Computed values

compound  symmetry  case  functional  result
intermetallic LaY3Bi4  Cmmm, no. 65  -  r2SCAN+rVV10  electric field gradient (EFG) Vzz at lanthanum nuclei -0.48 ×10²¹ V/m²; EFG asymmetry (La) 0.10; modulus of the lanthanum nuclear quadrupole coupling e²Qq/h 2.39 MHz; highest nuclear quadrupole resonance frequency of lanthanum 0.511 MHz
RaTc2P2  I4/mmm  -  HSE  largest magnitude of the magnetisation integrated over one Tc-centred atomic sphere 0.34 μB
Mn3Ir  Pmmn  -  r²SCAN  net magnetic moment μ 1.0 μB/atom
C6H20N6O8Pt  P-1, no. 2  -  r2SCAN+rVV10  cohesive energy per atom with spin-orbit coupling (SOC) 3.99 eV/atom
francium gold uranium selenide FrAuUSe3  Cmcm, no. 63  -  r2SCAN+rVV10  mean energy of the filled selenium 4p states measured from the Fermi level -3.03 eV
CaSn3(P2O7)2  P21/c, no. 14  -  r2SCAN shifted to the HSE06 gap  lowest photon energy with direct absorption coefficient α_dir ≥ 1 μm⁻¹ 3.10 eV; calculated excess of the optical onset over the energy gap 0.02 eV; lowest photon energy with direct absorption coefficient α_dir ≥ 10 μm⁻¹ 3.17 eV; α_dir(589 nm) 0.00 per μm; ideal PCE at 0.5 μm absorber thickness (direct transitions only) 3.3 %
CaMo6S8  R-3  -  r²SCAN  Bader partial charge averaged over Ca sites 1.58 e; Bader partial charge averaged over Mo sites 1.02 e; Bader partial charge averaged over S sites -0.96 e
Cs2ReClF5  I4mm, no. 107  -  r2SCAN shifted to the HSE06 gap  ordinary refractive index at 589 nm 1.56; RI at 589 nm (along c) 1.61
1T-lithium vanadium disulfide  -  -  r²SCAN  V 3d orbital occupancy per atom 3.7; mean energy of the filled vanadium 3d states measured from the Fermi level -2.16 eV; S 3p orbital occupancy per atom 4.9; mean energy of the filled sulfur 3p states measured from the Fermi level -3.47 eV
strontium europium chloride SrEuCl4  P4/mmm, no. 123  -  r2SCAN+rVV10  Bader partial charge averaged over Sr sites 1.65 e; Bader partial charge averaged over Eu sites 1.61 e; Bader partial charge averaged over Cl sites -0.82 e
platinum bismuth phosphide Pt6Bi2P  C2/m, no. 12  -  r²SCAN  interband part of Im ε(ω) at a photon energy of 3 eV 18; interband part of Im ε(ω) at a photon energy of 5 eV 9.6
intermetallic BaPdTlPb  Cmc21, no. 36  -  r²SCAN  resistivity–mean free path product along the worst axis 24.6 ×10⁻¹⁶ Ω m²
intermetallic Mg4Pd2InAl  P-6m2, no. 187  -  r²SCAN  real part of the dielectric function at 633 nm -7.5; imaginary relative permittivity (2nk) at 633 nm 22
vanadium disulfide (VS2)  C2/m, no. 12  -  r2SCAN+rVV10  g(EF) 0.15 per eV per atom
La2RhSi  P21/m  -  r²SCAN  real part of the dielectric function at 633 nm 3.2; imaginary relative permittivity (2nk) at 633 nm 17
lanthanum rhodium palladium antimonide La2RhPd4Sb3  P-4m2, no. 115  121Sb Mössbauer spectrum  r²SCAN  site-averaged isomer shift δIS (rel. to InSb) 1.63 mm/s